First-principles data

Task: estimate the DFT (PBEsol) result for orthorhombic Ba2PdPt [Pmma].
Answer: intrinsic (phonon-limited) resistivity along the easy transport direction at 300 K 33.61 μΩ cm, resistivity anisotropy ρ_max/ρ_min 1.50, ρ_ph(77 K) from Ziman's resistivity formula 9.44 μΩ cm, relative temperature coefficient of the electron-phonon resistivity, d(ln ρ)/dT, at 300 K 0.34 % per K, Drude transport lifetime τ_tr at T = 300 K 31.9 fs and ħω_p (PBEsol) 1.93 eV